With B3LYP-D4/C-PCM with 12 explicit outer waters, we obtain for the aqueous [Sn(NH₂OH)(H₂O)₄]²⁺ ion (square pyramidal, singlet, ligand bound by 1 O on N, protonated at amine N; ligand, in any protonation state: hydroxylamine) a mean bond length from Sn to the ligand's O on N of 2.249 Å, a mean Sn–O(water) bond distance of 2.539 Å, a number of solute–outer water hydrogen bonds with the solute as donor of 8 and a number of HOH···solute hydrogen bonds from the outer waters of 3.